Calculated properties

WVS2Se2 in P-6m2 was studied in DFT-LDA, where its net magnetic moment equals 0.07 μB per atom.